Simulation summary

GaAlP2 [R3m], (11-20) facet, 3.9 Å thick / HSE06@PBE / electron affinity: 3.50 eV
GeSiP2, sheet / DFT-PBEsol / electron affinity: 4.08 eV
MgZnO2, thin (110)-oriented layer, t_film ≈ 8 Å, surface ∥ parent {100}_cubic / DFT (LDA) / electron affinity: 3.55 eV
InScN2 [Pna21], (010) facet, 10.6 Å thick / RPBE / electron affinity: 2.29 eV
ZrS2, free-standing 2D crystal, biaxial strain ε∥ = -0.75% / DFT-r2SCAN / electron affinity: 5.31 eV
BiSbSeTe2, free-standing 2D crystal / DFT-PBE / electron affinity: 4.36 eV
Mo3SSe5 [Cm], free-standing 2D crystal, 1L / PBE+D3(BJ) (remark: doubtful) / electron affinity: 3.66 eV
ZrTiO4 [P2/c], (010) facet, 11.0 Å thick / vdW-DF-cx / electron affinity: 3.12 eV
InBP2 [R3m], (11-20) facet, 7.4 Å thick / RPBE / electron affinity: 4.26 eV
Ca3BN3 [P4/mmm], (110) surface, 7.6 Å film / DFT-PBE / electron affinity: 2.07 eV
bcc Hg, (001) facet, 3.8 Å thick / r2SCAN+D3(BJ) / electron affinity: 3.29 eV
In2AlSb3 [P3m1], (11-20) facet, 6.8 Å thick / DFT-PBEsol / electron affinity: 4.63 eV
Cd2SeTe [P3m1], (11-20) facet, 6.6 Å thick / HSE06+D3(BJ) / electron affinity: 3.42 eV
Ga8Se5S3, Va_S× defect (site 1 of 3) in a sheet, periodic cell with 32 atoms / HSE06@PBE / electron affinity: 4.74 eV
Ga3NPAs [Cm], (010) facet, 5.5 Å thick / r2SCAN+D3(BJ) / electron affinity: 4.53 eV
Cd2AsCl [P3m1], (11-20) facet, 6.6 Å thick / DFT-PBEsol / electron affinity: 4.33 eV
SrCd2P2, (0001) film, about 15 Å thick (on the ordered crystal's own axes) / DFT-PBE / electron affinity: 3.49 eV
InGaSb2, thin (11-20)-oriented layer, around 9 Å in thickness / DFT (LDA) / electron affinity: 3.90 eV
NaSrP [P-62m], (10-10) facet, 13.3 Å thick / DFT-PBE / electron affinity: 2.11 eV
GeSiC [Imm2], (010) facet, 3.4 Å thick / PBE+D3(BJ) / electron affinity: 3.62 eV
CdH2O2 [P-3m1], sheet, 1 layer / rev-vdW-DF2 / electron affinity: 2.50 eV
Hg2ZnTeS2 [Imm2], (100) facet, 8.6 Å thick / DFT-r2SCAN / electron affinity: 4.27 eV
SnGeSeTe [R3m], (11-20) facet, 6.3 Å thick / MS2 / electron affinity: 4.27 eV
GeSiO4 [I41md], (110) surface, 4.3 Å film / DFT-PBEsol / electron affinity: 5.47 eV